K₃O₄Ta (I4̄2m) by r²SCAN -> hole mass (in the ab plane) 20 m_e, hole mass (along c) 6.0 m_e
C26H30Cl2F2N4O2Pd (P-1) by r²SCAN+rVV10 -> energy above hull 197 meV/atom, cohesive energy 4.79 eV/atom, density 1.72 g/cm³
YGa5Al (P4/mmm) by r²SCAN -> reflectance (450 nm) 67 %, reflectance (550 nm) 76 %, reflectance (633 nm) 78 %, reflectance (650 nm) 79 %
LaHfCo (P4/nmm) by r²SCAN -> interband ε2 (0.5 eV) 41, interband ε2 (0.75 eV) 18, interband ε2 (1 eV) 16, interband ε2 (1.25 eV) 20, interband ε2 (1.5 eV) 23, interband ε2 (2 eV) 22